First-principles data

* Ge1 O1 Th1 (No. 47), (130) slab: r2SCAN meta-GGA adsorption energy of whole NH3 in r2SCAN -1.02 eV
* Al3 O6 Rh1 (No. 7): r2SCAN meta-GGA volume 9 Å³ per atom
* Ni1 Zr3 (No. 62), (120) slab, non-spin-polarized: r2SCAN meta-GGA work function 3.5 eV
* Cr1 Fe3 N4 (No. 115), (101) slab: r2SCAN meta-GGA surface energy 1.6 J/m²
* Al1 Fe1 Li2 O4 (No. 20), (332) slab: r2SCAN meta-GGA (remark: may be polar) surface energy 1.4 J/m²
* Mg12TeS11 (Pmmm): r2SCAN meta-GGA formation energy -1.6 eV per atom
* As4 Si27 (No. 217), (100) slab: r2SCAN meta-GGA work function 4.8 eV
* TlAsO2 (Pbcm): HSE06 hybrid DFT calculated band gap 3.2 eV